Computed values

## Sr2SiS4 (P21)
r2SCAN+rVV10 results
crystallographic density Dx: 3.26 g/cc
E_coh: 4.84 eV per atom
experiment: Sr2SiS4 (monoclinic, P21/m): density 3.18 g/cm³ (direct density measurement)

## trigonal HfNa₂F₆ (P-31m, no. 162)
r²SCAN results
crystallographic density Dx: 4.56 g/cc
E_compound − E_competing phases: 11 meV/atom
E_coh: 5.18 eV per atom

## hexagonal Pt₂YB (P6₂22, no. 180)
r²SCAN results
crystallographic density Dx: 12.49 g/cc
E_compound − E_competing phases: -83 meV/atom
E_coh: 6.50 eV per atom
Fermi-level density of states: 0.20 per eV per atom

## orthorhombic ScO₂H (Cmc2₁, no. 36)
r²SCAN results
crystallographic density Dx: 3.04 g/cc
E_compound − E_competing phases: 8 meV/atom
E_coh: 5.82 eV per atom
experiment: ScO2H (orthorhombic, Cmcm): density 3020 kg/m³

## 2H-WS₂ (P6₃/mmc, no. 194)
r2SCAN+D4 results
crystallographic density Dx: 7.53 g/cc
E_compound − E_competing phases: -921 meV/atom
experiment: density 7.5 g/cm³ (tungstenite, hexagonal, 283 K)

## FeN4 (P4/mmm)
r²SCAN results
crystallographic density Dx: 2.84 g/cc
E_compound − E_competing phases: 223 meV/atom
E_coh: 4.61 eV per atom
Fermi-level density of states: 0.09 per eV per atom

## trigonal WCs₂O₄ (P-3m1, no. 164)
r²SCAN results
crystallographic density Dx: 5.08 g/cc
E_compound − E_competing phases: 15 meV/atom
E_coh: 5.32 eV per atom

## rhombohedral Ta₂SrCs₂O₇ (R-3m, no. 166)
r²SCAN results
crystallographic density Dx: 4.61 g/cc
E_compound − E_competing phases: 123 meV/atom
E_coh: 6.08 eV per atom

## LiTi2Al3 (Cmmm)
r²SCAN results
crystallographic density Dx: 3.22 g/cc
E_compound − E_competing phases: 44 meV/atom
E_coh: 3.96 eV per atom
Fermi-level density of states: 0.41 per eV per atom

## cubic Nb₆GeAs (Pm-3, no. 200)
r²SCAN results
crystallographic density Dx: 8.64 g/cc
E_compound − E_competing phases: 61 meV/atom
E_coh: 6.05 eV per atom
Fermi-level density of states: 1.15 per eV per atom

## Ba2YIrO6 (Fm-3m)
r²SCAN results
crystallographic density Dx: 7.42 g/cc
E_compound − E_competing phases: -54 meV/atom
E_coh: 5.87 eV per atom
Fermi-level density of states: 0.30 per eV per atom

## orthorhombic LiSbS₂ (Fdd2, no. 43)
r2SCAN+rVV10 results
crystallographic density Dx: 3.90 g/cc
E_coh: 3.42 eV per atom

## orthorhombic VAlO₄ (Cmcm, no. 63)
r²SCAN results
crystallographic density Dx: 3.65 g/cc
E_compound − E_competing phases: 21 meV/atom
E_coh: 6.11 eV per atom

## NaBi2 (P4/mmm)
r2SCAN+rVV10 results
crystallographic density Dx: 8.10 g/cc
E_compound − E_competing phases: 79 meV/atom
E_coh: 2.25 eV per atom
Fermi-level density of states: 0.43 per eV per atom

## hexagonal Pt₂MgLi (P6₃/mmc, no. 194)
GGA-PBE results
crystallographic density Dx: 11.46 g/cc
E_compound − E_competing phases: 183 meV/atom
E_coh: 4.10 eV per atom
Fermi-level density of states: 0.46 per eV per atom

## orthorhombic CsHBrCl (Ima2, no. 46)
r2SCAN+rVV10 results
crystallographic density Dx: 3.30 g/cc
E_compound − E_competing phases: 1 meV/atom
E_coh: 2.84 eV per atom